First-principles data

formula & space group & method & remark & enthalpy of mixing ΔH_mix from the I4̄2d end members AgGaS₂ and AgGaTe₂ [meV atom⁻¹] \\
\hline
Ag2Ga2Te3S & C2 & DFT (LDA) & doubtful: it includes the strain energy of another functional's geometry & 19.15 \\
Ag₂Ga₂TeS₃ & #5 & AM05 & doubtful: it includes the strain energy of another functional's geometry & 26.90 \\